SnPb<sub>3</sub> (space group P-4m2, tetragonal) was studied in PBEsol+D3(BJ) (remark: doubtful: it includes the strain energy of another functional's geometry), where its mixing energy relative to Sn and Pb in the Fd-3m structure equals 17.32 meV/atom.